Calculations on Ag₄Ge₂S₄TeSe in Cm (+2% equibiaxial strain in (001)) with r²SCAN yield a volume per atom of 24.8 Å^3/atom.

Calculations on InAg₂RhLa₄ in R3̄m (+1% equibiaxial strain in (0001)) with r²SCAN yield a volume per atom of 27.4 Å^3/atom.

With BEEF-vdW, we obtain for BaNiCl6 in R-3m (at 2 GPa) a volume per atom of 24.3 Å^3/atom.

Calculations on NiCo₅Ru₄ in P6̄m2 with GGA-PBEsol yield a volume per atom of 11.8 Å^3/atom.

Calculations on Hg₂STe in R3m with r²SCAN yield a volume per atom of 30.7 Å^3/atom.

With r2SCAN+D3(BJ), we obtain for ScBr2I in C2/m (-1.2% biaxial strain in the (001) plane) a volume per atom of 32.7 Å^3/atom.

With PET-OMAD-S (machine-learned potential), we obtain for In₂AsPS₆ in Imm2 a volume per atom of 23.3 Å^3/atom.

With r²SCAN, we obtain for Sn4GeSiC2 in Pm (at 2 GPa) a volume per atom of 21.8 Å^3/atom.

Calculations on GaInTe₂ in P3m1 with MACE-MPA-0+D3(BJ) (machine-learned potential) yield a volume per atom of 32.0 Å^3/atom.

Calculations on W₂MoTa₃C₃ in P3m1 with MACE-MPA-0 (machine-learned potential) yield a volume per atom of 13.2 Å^3/atom.

With GGA-PBEsol, we obtain for Ta₅V₃ in P4/mmm a volume per atom of 16.0 Å^3/atom.

With PET-OMat-S (machine-learned potential), we obtain for Sn₂PdAg₅ in R3m a volume per atom of 19.0 Å^3/atom.

With rVV10, we obtain for C6H4F4Br2P2 in P-1 (at 4.5 GPa) a volume per atom of 12.4 Å^3/atom.

With GGA-PBEsol, we obtain for ZnCoSc in Imma (+2% equibiaxial strain in (100)) a volume per atom of 14.6 Å^3/atom.

Calculations on In₄Co₂Y₃ in P6̄ with PET-OMat-S (machine-learned potential) yield a volume per atom of 21.9 Å^3/atom.

Calculations on AlGaAs₂ in Cm with r²SCAN yield a volume per atom of 22.8 Å^3/atom.

Calculations on Pt₃Co₂IrMo₂ in Pmm2 with HSE yield a volume per atom of 14.3 Å^3/atom.

With GGA-PBEsol, we obtain for Cd₅Hg₃S₇Se in P3m1 a volume per atom of 25.5 Å^3/atom.

Calculations on HfTiRh6 in P4/mmm (+2.4% biaxial strain in the (001) plane) with GGA-PBEsol yield a volume per atom of 14.6 Å^3/atom.

Calculations on Cd3SnTe3S in Cm with PET-OMAD-S (machine-learned potential) yield a volume per atom of 29.2 Å^3/atom.

Calculations on K₂Na₄I₅Cl in C2/m with HSE yield a volume per atom of 35.7 Å^3/atom.

Calculations on Ca₃In₃Si₂TaO₁₄ in P321 with GGA-PBEsol yield a volume per atom of 13.5 Å^3/atom.

With GGA-PBEsol, we obtain for Ag2ZnSiS4 in I-4 a volume per atom of 20.2 Å^3/atom.

Calculations on Ni₂PtRu₆ in P3̄m1 (at 6 GPa) with r2SCAN+SOC yield a volume per atom of 13.0 Å^3/atom.